DFT results

| formula | space group | case | theory | result | lab value |
|---|---|---|---|---|---|
| IrFe3 | Cmmm | at 4 GPa | LDA (VWN) | net magnetization 2.04 μB per atom | - |
| germanium (Ge) | - | - | DFT (PBEsol) | bulk modulus K 67 GPa | bulk modulus 75 GPa (4-coordinated) |